## H$_{2}$O$_{2}$Pb in Fdd2
r2SCAN+rVV10 results
volume: 12.5 Å³ per atom

## BC$_{5}$La in Cmcm
r²SCAN results
volume: 11.8 Å³ per atom

## FSbSr$_{2}$ in Pmmn
r²SCAN results
volume: 30.1 Å³ per atom

## AgCrF$_{6}$Rb in F$\bar{4}$3m
r2SCAN+U results
volume: 16.8 Å³ per atom

## LaCrSbO6 in C2
r2SCAN+U results
volume: 13.3 Å³ per atom

## AsCrTi in P$\bar{6}$2m
LDA results
volume: 13.2 Å³ per atom

## Cu2Mn3Te4 in P-42m
r2SCAN+rVV10 results
volume: 25.5 Å³ per atom

## CI$_{2}$La$_{2}$ in P$\bar{3}$m1
r2SCAN+rVV10 results
volume: 31.6 Å³ per atom

## N$_{3}$TaTi$_{2}$ in Immm
r²SCAN results
volume: 9.9 Å³ per atom

## Cl$_{4}$Si in P2$_{1}$/c
r2SCAN+D4 results
volume: 28.3 Å³ per atom

## CuF$_{6}$KMn in P$\bar{4}$2$_{1}$m
GGA-PBE results
volume: 15.3 Å³ per atom

## Co$_{2}$F$_{6}$He in C2
r2SCAN+U results
volume: 12.2 Å³ per atom